DFT results

## La2MoO6 [C2/c]
r2SCAN results
elastic constant (C46): 7.4 GPa

## Ca5Rh2Ag [I4/mcm]
r2SCAN results
elastic constant (C11): 65.1 GPa
elastic constant (C12): 30.4 GPa
elastic constant (C13): 26.8 GPa
elastic constant (C33): 40.8 GPa
elastic constant (C44): 17.7 GPa
elastic constant (C66): 23.7 GPa

## C$_6$H$_8$ClCuN$_2$ [C2/c, monoclinic]
r2SCAN+rVV10 results
elastic constant (C11): 20.0 GPa
elastic constant (C12): 12.6 GPa
elastic constant (C13): 12.5 GPa
elastic constant (C22): 19.8 GPa
elastic constant (C23): 10.9 GPa
elastic constant (C33): 71.9 GPa

## La$_2$Cu$_3$Si$_3$ [Amm2, orthorhombic]
r2SCAN results
elastic constant (C11): 192 GPa
elastic constant (C12): 46.9 GPa
elastic constant (C13): 69.6 GPa
elastic constant (C22): 167 GPa
elastic constant (C23): 72.0 GPa
elastic constant (C33): 170 GPa

## SrCu$_5$Al$_7$ [Imm2, orthorhombic]
r2SCAN results
elastic constant (C44): 65.2 GPa
elastic constant (C55): 73.6 GPa
elastic constant (C66): 75.6 GPa

## Y$_4$SbAs$_2$Se [P2/m, monoclinic]
r2SCAN+rVV10 results
elastic constant (C11): 147 GPa
elastic constant (C12): 38.8 GPa
elastic constant (C13): 52.8 GPa
elastic constant (C22): 145 GPa
elastic constant (C23): 53.1 GPa
elastic constant (C33): 130 GPa

## Mn3Al5 [Cmmm]
r2SCAN results
elastic constant (C44): 104 GPa
elastic constant (C55): 108 GPa
elastic constant (C66): 103 GPa

## Mg$_8$Pt$_2$Au [C2/m, monoclinic]
r2SCAN results
elastic constant (C11): 76.0 GPa
elastic constant (C12): 47.7 GPa
elastic constant (C13): 38.7 GPa
elastic constant (C22): 121 GPa
elastic constant (C23): 64.7 GPa
elastic constant (C33): 105 GPa